Simulation summary

Formula	Space group	Theory	Remark	Excess enthalpy over a mechanical mixture of C2/c NaVO₃ and C2/c LiVO₃ [meV per atom]
ordered Na₀.₅Li₀.₅VO₃	#15	SCAN	doubtful: it includes the strain energy of another functional's geometry	-11.77
ordered Na₀.₂₅Li₀.₇₅VO₃	#5	GGA-PBE	doubtful: the cell and its end members may not have kept one structure	-0.187